DFT results

monoclinic Ba$_3$Pt$_2$O$_7$ (space group Cc)
functional: r²SCAN
density: 7.80 g/cm³
energy relative to the most stable decomposition products: 85 meV/atom
energy of cohesion: 4.96 eV atom⁻¹
N(E$_F$): 0.23 per eV per atom
experiment: Ba3Pt2O7 (hexagonal, P-62c): density = 7.99 g/cm³

orthorhombic Mg$_3$Pt$_3$Au$_2$B (space group Pmc2$_1$)
functional: r²SCAN
density: 12.59 g/cm³
energy relative to the most stable decomposition products: 42 meV/atom
energy of cohesion: 4.52 eV atom⁻¹
N(E$_F$): 0.30 per eV per atom

rhombohedral Ag$_2$MgO$_2$ (space group R-3m)
functional: r²SCAN
density: 7.43 g/cm³
energy of cohesion: 3.82 eV atom⁻¹
N(E$_F$): 0.472 per eV per atom

orthorhombic BaSrAg$_4$Si$_2$S$_8$ (space group P222)
functional: r2SCAN+rVV10
density: 4.55 g/cm³
energy relative to the most stable decomposition products: 0 meV/atom
energy of cohesion: 4.23 eV atom⁻¹

rhombohedral Mn$_3$In$_2$Cl$_8$ (space group R-3m)
functional: r2SCAN+rVV10
density: 3.22 g/cm³
energy relative to the most stable decomposition products: 41 meV/atom
energy of cohesion: 3.45 eV atom⁻¹

hexagonal Ni$_3$SnGe (space group P-6m2)
functional: r²SCAN
density: 8.81 g/cm³
energy relative to the most stable decomposition products: -1 meV/atom
energy of cohesion: 4.47 eV atom⁻¹
N(E$_F$): 0.48 per eV per atom

orthorhombic HgBe$_2$Te$_3$ (space group Imm2)
functional: r2SCAN+rVV10
density: 6.45 g/cm³
energy relative to the most stable decomposition products: 24 meV/atom
energy of cohesion: 3.01 eV atom⁻¹

Sc₁₆HgSr₇Se₃₂ (space group P1, triclinic)
functional: HSEsol
density: 4.53 g/cm³
energy relative to the most stable decomposition products: 41 meV/atom

monoclinic MgCuGaSn$_3$As$_6$ (space group P2$_1$)
functional: r²SCAN
density: 5.14 g/cm³
energy relative to the most stable decomposition products: 104 meV/atom
energy of cohesion: 3.11 eV atom⁻¹
N(E$_F$): 0.14 per eV per atom

LiNiBi (space group F-43m)
functional: r2SCAN+rVV10
density: 8.38 g/cm³
energy relative to the most stable decomposition products: 137 meV/atom
energy of cohesion: 3.17 eV atom⁻¹
N(E$_F$): 0.55 per eV per atom

tetragonal ThAgSbO (space group P4/nmm)
functional: r²SCAN
density: 9.65 g/cm³
energy relative to the most stable decomposition products: 24 meV/atom
energy of cohesion: 5.45 eV atom⁻¹
N(E$_F$): 0.01 per eV per atom

tetragonal CaYSbTe (space group P4/mmm)
functional: r2SCAN+rVV10
density: 5.14 g/cm³
energy relative to the most stable decomposition products: 55 meV/atom
energy of cohesion: 4.58 eV atom⁻¹
N(E$_F$): 0.01 per eV per atom